## CH₃OH* → CH₂OH* + H* on Ru(10-15) precovered with 1.2 dmbd nm⁻², 1.69 nm² cell, dmbd: 2,3-dimethylbutadiene
optB88-vdW//rev-vdW-DF2 results
remark: the same calculation in rev-vdW-DF2 missed its lab check on clean surfaces' barriers; any barrier to entering the layer is left out
energy of the transition state relative to the gas-phase reactant: -0.50 eV